DFT results

Formula & Symmetry & Case & Method & Remark & Result & measured \\
\hline
MgP2 & Pna21 & - & DFT (PBEsol) & - & hole effective mass (harmonic mean over directions) 0.788 m₀; modulus of rigidity (Hill average) 21.40 GPa; E$_{Hill}$ 56.95 GPa; Poisson's ratio (Hill) 0.331; longitudinal acoustic velocity (polycrystalline average) 6.371 km/s & - \\
W5Pb & Cmmm & - & DFT (r2SCAN) & - & D(E) averaged from about 0.2 eV below to about 0.2 eV above E$_{F}$ 0.701 states/eV per atom & - \\
tetragonal La$_{2}$InTe & P4/mmm & - & hybrid DFT (HSE06) & - & C44 14.74 GPa & - \\
CsPbBr3 & Cmcm & - & vdW-DF-cx & - & theoretical electronic band gap 2.79 eV & - \\
Mg2Cd2SeS3 & Pmm2 & - & PET-OMat-S (machine-learned potential) & - & incompressibility 69 GPa & - \\
hexagonal NiSn & P6$_{3}$/mmc & keeping the IrSn lattice & WC & - & theoretical electronic band gap 0.00 eV & - \\
M-type lutetium orthotantalate & C2/c & -1.5% [001] uniaxial strain & DFT (r2SCAN) & - & unit cell dimension a 6.887 Å; cell parameter along the b axis 10.88 Å; c lattice constant 4.950 Å; ρ$_{calc}$ 9.876 g/cc; average nearest-neighbour interatomic distance 1.950 Å; d$_{min}$(Ta–first shell) 1.860 Å & unstrained LuTaO4 (phase not stated): density 9.75 g/cm³ \\
LuSbS4 & C2/c & - & hybrid DFT (HSE06) & - & theoretical E$_{g}$^dir 1.375 eV & - \\
orthorhombic InAl$_{2}$N$_{3}$ & Imm2 & - & DFT (PBEsol) & - & lowest optical-branch frequency at the BZ center (negative for an imaginary mode) 162.0 cm⁻¹; orientation-averaged phonon thermal conductivity at 300 K 80.19 W/mK; κ$_{l}$,avg (300 K, no isotope scattering) 80.57 W/mK & - \\
hexagonal BeHg$_{2}$STe$_{2}$ & P6$_{3}$mc & - & DFT (PBEsol) & - & formation energy -0.21 eV per atom & - \\
orthorhombic IrCuAl$_{2}$ & Cmme & - & DFT (PBEsol) & doubtful & room-temperature resistivity 26.2 μΩ-cm & - \\
Mg2Y & P6/mmm & - & HISS & - & lowest optical-branch frequency at the BZ center (negative for an imaginary mode) 123.8 cm⁻¹ & - \\